Simulation summary

r²SCAN+D3(BJ) predicts that P_Se (site 4 of 7) in ordered HfSe1.75Te0.25 [P3m1] (substitution level 1/21) (remark: doubtful: the average over energy may be far from the value at the Fermi level itself, and can even change the other way) has a DOS near EF (about ±0.4 eV) of 0.152 states/eV per atom.
LAK gives Ta2V2GeSi [P4mm] a DOS near EF (about ±0.4 eV) of 0.500 states/eV per atom.
DFT (PBEsol) gives Ag_Au in Au [Fm-3m] (Ag doping level: 12.5%) a DOS near EF (about ±0.4 eV) of 0.309 states/eV per atom.
hybrid DFT (HSE06) gives a neutral Pt vacancy (11-fold site) in Pt2Zn3Sn2 [P63/mmc] (42-atom cell) a DOS near EF (about ±0.4 eV) of 0.235 states/eV per atom.